First-principles data

With r2SCAN, we obtain for interstitial Ir in amorphous BN with sp²-hybridized bonding (charge +1, mean over cells' lowest sites) (remark: this method missed its lab check; the glass is a bond-switching model; the guest binds to a flaw of the glass in some cells) a shortest interatomic distance from Ir of 1.98 Å.

Calculations on neutral aqueous hydrolysis of TaO(OH)2–OTaO(OH)2 (a cluster mimicking Ta2O5) at the Ta–O bond (no further explicit waters, etchant at 1 mol/L, hydrolysis) with LC-ωPBE-D3(BJ)/SMD//B3LYP-D4 (remark: this method missed its lab check; the metal has fewer neighbors than in many solids, so may react far more easily than its film; the metal may hold too few waters; ωB97M-V's barriers on metals are below measured ones; forms with a further bridge, which can be much lower, were left out) yield a Gibbs energy of activation at 25 °C taken as the largest increase from the reactants or any preceding minimum of 48.6 kJ/mol and a base-10 logarithm of the per-bond Eyring rate (s⁻¹) in neat water at 25 °C of 4.3.

Calculations on an unsupported (0001) film with a thickness of 0.89 nm, made of rhenium (#194) (4 atomic layers, 300 K, current along [1-100]) with r2SCAN (remark: not checked against measurements) yield a width-normalised Sharvin conductance G_Sh/W of 12.6 G₀/nm, a conductance per unit cross-section in the ballistic limit of 1.10 ×10¹⁵ S/m², a conductance per unit cross section relative to bulk in the ballistic limit of 0.986 and a conductivity ratio σ/σ_bulk assuming equal, constant relaxation times of 1.22.

Calculations on N substituting for O, with H added, near the a-SiO2/a-InGaZnO4 interface (1.3 Å into the amorphous InGaZnO4 from interface 1) with HSE06 (remark: one site in one model; a metastable level; the passivant doesn't stay bonded at the defect; its depth differs with its charge; this method missed its lab check) yield an E_t − E_v (+2/+1), a-InGaZnO4 of 1.20 eV and an E_t − E_v (+1/0), a-InGaZnO4 of 1.50 eV.

Calculations on the reaction Ga (adatom) + In (top layer) → Ga (top layer) + In (adatom) (incorporation of an adatom) on clean (110) face of InAs (1.57 nm² cell) with r2SCAN+rVV10 yield a Bader atomic charge of the Ga adatom of 0.35 e and a net Bader charge of the top-layer Ga atom of 0.67 e.

With HSE06, we obtain for Ag(In) in indium monophosphide (in its lowest form at each charge) a relaxation volume ΔV_rel of the -1 charge state, Fermi energy at the valence band edge of -4.7 Å3, a ΔV_rel (q = -1, E_F = E_C) of -18.9 Å3, a sensitivity of the defect formation energy to biaxial tensile strain in the (001) plane, charge state -1, electron chemical potential at the VBM of 19 meV/%, a dE_f/dε for uniaxial stress ∥ [110] (ε > 0 in tension, q = -1, E_F = E_VBM, min. over orientations) of -11 meV/% and a strain coefficient of the formation energy (tension positive) for uniaxial loading along [110] with free lateral relaxation, most positive over orientations, charge -1, Fermi level at E_V of 30 meV/%.

Calculations on the etch reaction PdCl2(s) + 2 H2O(g) → Pd(OH)2(g) + 2 HCl(g) of bulk crystalline PdCl2 (Pnnm) with RPBE//r2SCAN+rVV10 (remark: only r2SCAN+rVV10 has a lab check's verdict) yield an overall reaction energy per atom removed of 3.07 eV.

Calculations on Be on Al's site next to Li on Al's site in wurtzite AlN (P63mc) (in its lowest form at each charge) with r2SCAN (remark: not checked against measurements) yield a lowest principal value of the force dipole tensor at defect charge q = -1, Fermi level at the top of the valence band (positive when it dilates the crystal) of -9.2 eV, a P_2 (principal elastic dipole components ordered P_1 ≤ P_2 ≤ P_3, positive = expansive), q = -1, E_F = E_VBM of 3.0 eV and a most positive principal value of the elastic dipole tensor for charge state -1, Fermi level pinned at the VBM (positive for an expansive defect) of 5.6 eV.

With HSE06 on r2SCAN geometries, we obtain for an O atom (bonded to 3 In and 1 Ga; 2.72 Å from the defect) at an O vacancy holding one H (charge +1; as H on metal; the missing O was bonded to 3 In and 1 Ga; nearest metals Ga at 1.8 Å, In at 2.2 Å, In at 2.5 Å, In at 2.8 Å and In at 3.6 Å) in a-InGaZnO (In:Ga:Zn = 10:1:1) (remark: such values missed their lab check; a learned potential made the glass; the structure isn't a minimum in HSE06) a ¹⁷O QCC (C_Q) of -2.74 MHz.

With r2SCAN, we obtain for an O atom (bonded to 4 In; 2.69 Å from the defect) at an O vacancy holding one H (charge +1; as H on metal; the missing O was bonded to 4 In; nearest metals In at 2.0 Å, In at 2.0 Å, In at 2.3 Å, In at 3.6 Å and In at 3.6 Å) in a-InGaZnO (In:Ga:Zn = 5:1:3) (remark: such values missed their lab check; a learned potential made the glass) a ¹⁷O QCC (C_Q) of -2.59 MHz and an electric field gradient asymmetry parameter of 0.57.

With rev-vdW-DF2, we obtain for Mo(CH3NCH2)(N(CH3)2)3 adsorbed on Mo/Si-terminated tetragonal MoSi2(110) (remark: this method missed its lab check) a formation energy w.r.t. Mo(s) + CH4(g) + NH3(g) + H2(g) of 5.26 eV.

With DD-PBE0 on r2SCAN geometries, we obtain for an extra Rh atom in amorphous Ta3N5 (mean over cells' lowest sites) (remark: not checked against measurements; a learned potential made the glass) a transition level ε(3+/1+) measured from the VBM of 1.19 eV.

Calculations on the reaction Zn(C2H5)2F* + WOF3* → WO(C2H5)F3* + Zn(C2H5)F* on W(110) with RPBE//rev-vdW-DF2 (remark: an adsorbate has partly split; the path's real top is probably higher; only an estimate, as no saddle converged) yield an activation barrier with respect to the separately adsorbed reactants of 1.07 eV.

With ωB97M-V//ωB97X-D3(BJ), we obtain for the gas-phase ligand exchange RhCl3 + GeH4 → RhHCl2 + GeH3Cl an Eckart tunnelling correction κ (triplet path, highest transition state, 100 °C) of 1, an Eckart tunnelling correction κ (triplet path, highest transition state, 200 °C) of 1, an Eckart tunnelling correction κ (triplet path, highest transition state, 300 °C) of 1 and an Eckart tunnelling correction κ (triplet path, highest transition state, 400 °C) of 1.

Calculations on the reaction In(dmae)2* + F* + Hdmae(g) → In(dmae)3* + HF(g) (dmae = 2-dimethylaminoethoxide) at a top In atom (originally bonded to 6 F) on InF3 surface with (01-12) orientation (1.17 nm² cell) with r2SCAN+rVV10 (remark: not checked against measurements; crowded by its periodic images) yield a reaction energy of the ligand uptake step of 0.35 eV.

With r2SCAN molecular dynamics, we obtain for the recoil ejection of O from the surface of rearranged form of fluorinated wurtzite ZnO(10-10), with F (kick 25° from the outward normal at a random open azimuth to the O atom, which has 3 O-Zn bonds to the surface and lies 1.73 Å below the highest atom, 1.34 nm² cell at 0 K) (remark: not checked against measurements) a threshold recoil energy of 7.47 eV and a recoil threshold in units of the frozen-atom removal energy of 1.12.

With r2SCAN molecular dynamics, we obtain for a primary knock-on oxygen atom in indium gallium zinc oxide (layered, Ga/Zn-ordered structure, axes b < a < c, bonded to 3 In and 1 Zn, 182-atom cell at 0 K, kicked about 3° off [001], 60° from pointing at a bonded neighbour, on a line that passes 1.7 Å from the Zn atom 4.1 Å ahead, one trajectory after a recoil of 14.3 eV) (remark: may be off, as a trajectory didn't conserve energy well) a PKA displacement at t = 314.17 fs of 3.34 Å and a PKA displacement at t = 467.92 fs of 3.68 Å.

Calculations on an In atom (bonded to 6 O; 2.42 Å from the defect) at interstitial H (charge -1; as a hydroxyl; nearest metals In at 2.4 Å, Ga at 2.5 Å, In at 2.8 Å, In at 2.8 Å and In at 3.2 Å) in a-InGaZnO (In:Ga:Zn = 2:1:1) with LAK on r2SCAN geometries (remark: such values missed their lab check, which had only other elements; a learned potential made the glass; it may ionize in a larger cell; metals trap two of the electrons, and in HSE06 such forms are almost never as stable as charge +1; includes a lasting rearrangement of the glass) yield a ¹¹⁵In quadrupolar coupling constant C_Q of 172 MHz.

Calculations on C migration by the interstitial mechanism in Ta2N (P-31m) (at rest C takes a site of N and pushes that atom out, in the fastest direction, within the (001) plane) with r2SCAN + harmonic transition-state theory (remark: not checked against measurements; the lowest interstitial has a host atom off its site, which may take a high barrier to reach; in the undisturbed crystal it would dissolve less, bind to vacancies more strongly and perhaps move faster; reaching this path from the most stable site may cost more) yield a log10 diffusivity (m²/s, T = 100 °C) of -50.3, a log10 diffusivity (m²/s, T = 400 °C) of -31.1, a log10 diffusivity (m²/s, T = 800 °C) of -22.3, an activation energy for diffusion from the Arrhenius slope at 400 °C of 3.18 eV and a log₁₀[D₀/(m² s⁻¹)] at 400 °C of -7.3.

With RPBE//r2SCAN+rVV10, we obtain for the reaction SiH3(g) + H* → SiH4(g) (abstraction by a radical) at a surface C atom on H-covered (111) surface of diamond (0.88 nm² cell) (remark: r2SCAN+rVV10 missed its lab check on barriers) an energy barrier measured from the adsorbed state of 0.66 eV, an E_TS − E(separated reactants) of 0.73 eV, a reverse reaction barrier relative to the adsorbed product state of 0.28 eV and an overall activation energy, largest rise from any state to a later one, with desorption included of 0.73 eV.

Calculations on a vacancy of Al in zinc-blende AlAs (F-43m) (net spin 3 μB at charge 0 and 2 μB at charge -1) with r2SCAN (remark: the spin is unsure; from an extrapolated curve; such barriers missed their lab check, and real ones can be far lower) yield a classical thermal barrier for hole capture from the 1D configuration-coordinate model, starting charge state -1 of 0.18 eV.

Calculations on an O atom (bonded to 4 Zn; 3.84 Å from the defect) at an O vacancy with one H 3.8 Å away (charge -1; as H on metal; the missing O was bonded to 2 Ga and 1 Zn; the metals nearest to the vacant site are Zn at 1.7 Å, Ga at 1.8 Å, Zn at 2.1 Å, Zn at 2.4 Å and Zn at 2.8 Å) in amorphous Ga-Zn-O with Ga:Zn = 1:2 with HSE06 on r2SCAN geometries (remark: such values missed their lab check; a learned potential made the glass; metals trap two of the electrons, and in HSE06 such forms are almost never as stable as charge +1) yield a ¹⁷O QCC (C_Q) of -2.03 MHz.

Calculations on Be-for-W substitution in amorphous W4N (mean over sites) with PBEsol on r2SCAN geometries (remark: not checked against measurements; a learned potential made the glass) yield a formation energy of the substitutional atom, bulk Be and W references of 0.11 eV.

With r2SCAN on HSE06 geometries, we obtain for the (F(i) + Si(C)) complex in 4H-carborundum (#186) (4H polytype, charge 0, spin 1/2, on the hexagonal site of C, about Cs symmetry) (remark: this charge is never the stable one) a summed spin population Σρ(C) of 0.32 electrons, a summed spin population Σρ(F) of 0.07 electrons and a summed spin population Σρ(Si) of 0.61 electrons.

With PBEsol, we obtain for titanium at the symmetric [1-10] tilt boundary Σ3 (112) of fcc rhodium (1.41 solute atoms per nm²) (remark: the same calculation in r2SCAN missed its lab check) a most negative segregation energy among the sites, from the most stable site in bulk Rh (negative = attractive) of -0.09 eV.

With PBEsol ΔSCF on r2SCAN+rVV10 geometries, we obtain for a Cl atom (bonded to Zr, and to 2 Co of the surface; one of 2 alike) of intact adsorbed ZrCl4 on pristine Co(0001) (coverage 1.19 per nm²) (remark: its lab check passed, but had no case like this) a binding energy of the Cl 2p3/2 photoemission line (zero at the Fermi level, calibrated using one measured line) of 198.95 eV.

With transition-state theory on r2SCAN+rVV10 with PBEsol's prefactor, we obtain for a single Cr adatom on Hf(0001) (remark: this method missed its lab check on barriers; the slab's magnetism may be an artefact; only a scale, as the barrier is under 3 kT) a site-to-site jump frequency per path along the easiest direction at 25 °C of 2.4e+11 s⁻¹, a site-to-site jump frequency per path along the easiest direction at 100 °C of 3.6e+11 s⁻¹, a site-to-site jump frequency per path along the easiest direction at 250 °C of 5.8e+11 s⁻¹ and a site-to-site jump frequency per path along the easiest direction at 400 °C of 7.5e+11 s⁻¹.

With optB88-vdW//rev-vdW-DF2, we obtain for CH2CH(CH2)NC(CH3)NC(CH2)CH2* → CH3CNCH(CH2)CH2* + CH2C(CH2)N* on Al-terminated NiAl(100) (remark: not checked against measurements) a reaction energy at infinite separation of the adsorbed species of -0.88 eV.

With DD-r2SCAN, we obtain for Sr on Hf's site in HfO2 (Pca21) (net spin 0 μB at charge 0 and 1 μB at charge -1) (remark: one charge is never the lowest (negative U)) a mass-weighted lattice relaxation ΔQ between the 0 and -1 charge states of 6.66 amu^½ Å and a max. atomic displacement, 0/-1 of 0.46 Å.

Calculations on Mn(i) in 2H-tungsten(IV) sulfide (#194) with HSE06 (remark: a lower state may be missing; may be too deep; less sure for a partly filled d or f shell; a less sure level; this method missed its lab check) yield a transition level ε(1+/0) measured from the VBM of 1.59 eV and a transition level ε(1+/0) measured down from the CBM of 0.00 eV.

Calculations on H(N) in β-trisilicon tetranitride (#176) (2c (on the threefold axis) N site, charge -2, H relaxed off the site, like an interstitial beside a vacancy, no free-carrier scattering, 1e20 defects/cm³, averaged over directions) with HSE06 (partly with r2SCAN force constants) + T-matrix and Boltzmann transport (remark: the same calculation in r2SCAN missed its lab check on dopants that give free carriers; the defect's scattering is probably a little low; this method makes the pure crystal's conductivity far too high; a defect's relative effect may be much too large; rough, as an atom is too loosely held to be harmonic) yield a relative lowering of the 300 K lattice thermal conductivity of 54 %.

Calculations on the (Se(As) + O(As)) complex in gallium monoarsenide (charge +1, spin 1/2, about Cs symmetry, nucleus: O with 3 Ga at 2.01 to 2.02 Å, part of the defect, 2.98 Å from the atom with the most spin) with HSE06 (remark: this charge is never the stable one) yield a ¹⁷O HFC principal value A_ii (lowest in magnitude) of -92.2 MHz, an oxygen-17 hyperfine interaction tensor eigenvalue with the middle absolute value of -92.4 MHz, a largest-magnitude principal value of the ¹⁷O hyperfine tensor of -114 MHz and a core-polarisation term of the isotropic ¹⁷O HFCC of 4.27 MHz.